First-principles data

r2SCAN predicts that nickel interstitial migration in rock-salt MgO (path: the lowest for long-range travel, charge +2) (remark: a rival form or path lies close; the supercell may bias an open shell's anisotropy; it may have changed its form; not checked against measurements) has a diffusion barrier with +2% equibiaxial strain applied in the (001) plane (most favourable orientation) of 0.101 eV.